DFT results

amorphous-phase InGaZnO4, Ga atom (with a share of the trapped electrons; neighbours O at 1.90, 1.91, 1.92 and 2.32 Å; nearest metal Ga at 2.71 Å; 1.67 Å from the defect) at an O vacancy (charge 0; the missing O was bonded to 1 In, 2 Ga and 1 Zn; nearest metals Ga at 1.5 Å, Ga at 1.7 Å, Zn at 2.2 Å, In at 2.4 Å and Ga at 3.5 Å) | LAK on r2SCAN geometries (remark: such values missed their lab check; a learned potential made the glass; the sign means little, as η is near 1) | ⁷¹Ga quadrupolar coupling constant C_Q 7.6 MHz | quadrupole asymmetry parameter η 0.95
amorphous In-Ga-Zn oxide (In:Ga:Zn = 1:1:4), Ga atom (bonded to 4 O at 1.78 to 1.87 Å), defect-free, quenched sample 4 | r2SCAN with semicore states (remark: such values missed their lab check; a learned potential made the glass) | ⁷¹Ga quadrupolar coupling constant C_Q -18.5 MHz
amorphous-phase Ga2O3, Ga atom (bonded to 4 O; 3.54 Å from the defect) at interstitial H (charge +1; as a hydroxyl; nearest metals Ga at 2.4 Å, Ga at 2.5 Å, Ga at 3.0 Å, Ga at 3.3 Å and Ga at 3.4 Å) | LAK on r2SCAN geometries (remark: such values missed their lab check; a learned potential made the glass) | ⁷¹Ga quadrupolar coupling constant C_Q -18.4 MHz
amorphous Ga-Zn oxide (Ga:Zn = 1:1), Ga atom (bonded to 5 O at 1.90 to 2.03 Å), defect-free, quenched sample 1 | HSE06 on r2SCAN geometries (remark: such values missed their lab check; a learned potential made the glass) | ⁷¹Ga quadrupolar coupling constant C_Q 7.2 MHz
non-crystalline In-Ga oxide of metal composition In:Ga = 1:2, Ga atom (bonded to 5 O; to 6 O without the defect; 2.34 Å from the defect) at an O vacancy (charge 0; the missing O was bonded to 1 In and 3 Ga; nearest metals In at 1.8 Å, Ga at 1.9 Å, Ga at 2.3 Å, Ga at 2.3 Å and Ga at 3.2 Å) | HSE06 on r2SCAN geometries (remark: such values missed their lab check; a learned potential made the glass) | ⁷¹Ga quadrupolar coupling constant C_Q -22.9 MHz
amorphous oxide with a metal composition of In:Ga:Zn = 1:3:2, Ga atom (bonded to 4 O; 3.74 Å from the defect) at an O vacancy holding one H (charge +1; as H on metal; the missing O was bonded to 2 In and 1 Ga; nearest metals Ga at 1.8 Å, In at 2.1 Å, In at 2.2 Å, Ga at 3.1 Å and Ga at 3.2 Å) | r²SCAN (remark: such values missed their lab check; a learned potential made the glass) | ⁷¹Ga quadrupolar coupling constant C_Q 15.6 MHz | quadrupole asymmetry parameter η 0.86
non-crystalline In-Ga oxide of metal composition In:Ga = 1:1, Ga atom (bonded to 4 O; 3.38 Å from the defect) at interstitial H (charge +1; as a hydroxyl; nearest metals In at 2.7 Å, In at 2.7 Å, Ga at 2.8 Å, In at 2.8 Å and In at 2.9 Å) | LAK on r2SCAN geometries (remark: such values missed their lab check; a learned potential made the glass; includes a lasting rearrangement of the glass) | ⁷¹Ga quadrupolar coupling constant C_Q 26.2 MHz
non-crystalline Ga-Zn oxide of metal composition Ga:Zn = 1:2, Ga atom (bonded to 5 O; 3.84 Å from the defect) at interstitial H (charge +1; as a hydroxyl; nearest metals Ga at 2.4 Å, Zn at 2.5 Å, Zn at 2.5 Å, Zn at 2.6 Å and Zn at 2.8 Å) | HSE06 on r2SCAN geometries (remark: such values missed their lab check; a learned potential made the glass; includes a lasting rearrangement of the glass; the sign means little, as η is near 1) | ⁷¹Ga quadrupolar coupling constant C_Q 28.0 MHz
amorphous oxide with a metal composition of In:Ga:Zn = 1:4:1, Ga atom (bonded to 4 O; 3.89 Å from the defect) at interstitial H (charge -1; as H on metal; nearest metals Ga at 1.6 Å, Ga at 1.7 Å, Ga at 2.9 Å, Ga at 3.1 Å and Ga at 3.2 Å) | HSE06 on r2SCAN geometries (remark: such values missed their lab check; a learned potential made the glass; usually not the lowest form at this charge) | ⁷¹Ga quadrupolar coupling constant C_Q -18.1 MHz
non-crystalline In-Ga oxide of metal composition In:Ga = 1:5, Ga atom (bonded to 5 O at 1.81 to 2.30 Å), undefected host, quenched structure no. 1 | HSE06 on r2SCAN geometries (remark: such values missed their lab check; a learned potential made the glass) | ⁷¹Ga quadrupolar coupling constant C_Q -27.9 MHz
amorphous oxide with a metal composition of In:Ga:Zn = 1:3:6, Ga atom (bonded to 4 O; 3.27 Å from the defect) at interstitial H (charge -1; as H on metal; nearest metals Ga at 1.6 Å, Zn at 2.1 Å, In at 2.7 Å, Zn at 3.2 Å and Ga at 3.3 Å) | HSE06 on r2SCAN geometries (remark: such values missed their lab check; a learned potential made the glass; usually not the lowest form at this charge; includes a lasting rearrangement of the glass) | ⁷¹Ga quadrupolar coupling constant C_Q -18.2 MHz
amorphous oxide with a metal composition of In:Ga:Zn = 5:1:6, Ga atom (bonded to 4 O; 3.17 Å from the defect) at an O vacancy (charge +2; the missing O was bonded to 2 In and 2 Zn; nearest metals Zn at 1.9 Å, In at 2.2 Å, In at 2.3 Å, Zn at 2.6 Å and Ga at 3.2 Å) | HSE06 on r2SCAN geometries (remark: such values missed their lab check; a learned potential made the glass) | ⁷¹Ga quadrupolar coupling constant C_Q 28.1 MHz
amorphous oxide with a metal composition of In:Ga:Zn = 5:1:3, Ga atom (bonded to 4 O at 1.82 to 1.91 Å), undefected host, quenched structure no. 4 | LAK on r2SCAN geometries (remark: such values missed their lab check; a learned potential made the glass) | ⁷¹Ga quadrupolar coupling constant C_Q 14.5 MHz
non-crystalline Ga-Zn oxide of metal composition Ga:Zn = 5:1, Ga atom (bonded to 4 O; 3.49 Å from the defect) at an O vacancy (charge +2; the missing O was bonded to 1 Ga and 2 Zn; nearest metals Ga at 2.3 Å, Zn at 2.9 Å, Ga at 2.9 Å, Zn at 2.9 Å and Ga at 3.3 Å) | HSE06 on r2SCAN geometries (remark: such values missed their lab check; a learned potential made the glass) | ⁷¹Ga quadrupolar coupling constant C_Q 13.6 MHz
non-crystalline In-Ga oxide of metal composition In:Ga = 3:1, Ga atom (bonded to 4 O; 2.86 Å from the defect) at an O vacancy holding one H (charge +1; as H on metal; the missing O was bonded to 3 In and 1 Ga; nearest metals In at 2.0 Å, In at 2.2 Å, In at 2.3 Å, Ga at 2.9 Å and In at 3.7 Å) | HSE06 on r2SCAN geometries (remark: such values missed their lab check; a learned potential made the glass) | ⁷¹Ga quadrupolar coupling constant C_Q 13.6 MHz
amorphous oxide with a metal composition of In:Ga:Zn = 2:3:1, Ga atom (bonded to 5 O; 2.40 Å from the defect) at an O vacancy holding two H (charge +2; as one H on metal and a hydroxyl; the missing O was bonded to 1 In and 2 Ga; nearest metals Ga at 2.0 Å, In at 2.0 Å, Ga at 2.5 Å, Zn at 3.5 Å and Ga at 3.5 Å) | HSE06 on r2SCAN geometries (remark: such values missed their lab check; a learned potential made the glass) | ⁷¹Ga quadrupolar coupling constant C_Q -15.2 MHz
amorphous oxide with a metal composition of In:Ga:Zn = 4:2:3, Ga atom (bonded to 4 O at 1.81 to 1.97 Å), undefected host, quenched structure no. 5 | LAK on r2SCAN geometries (remark: such values missed their lab check; a learned potential made the glass) | ⁷¹Ga quadrupolar coupling constant C_Q 17.3 MHz
amorphous oxide with a metal composition of In:Ga:Zn = 2:2:1, Ga atom (bonded to 4 O at 1.82 to 1.88 Å), undefected host, quenched structure no. 1 | LAK on r2SCAN geometries (remark: such values missed their lab check; a learned potential made the glass) | ⁷¹Ga quadrupolar coupling constant C_Q 12.8 MHz